Simulation summary

BaNbAs [P4/nmm] by r2SCAN+rVV10 -> mean Bader basin volume (Ba) 42.3 Å³, mean Bader basin volume (Nb) 17.8 Å³, mean Bader basin volume (As) 30.2 Å³
SrCa [P4/mmm] by r²SCAN -> mean Bader basin volume (Sr) 35.4 Å³, mean Bader basin volume (Ca) 63.9 Å³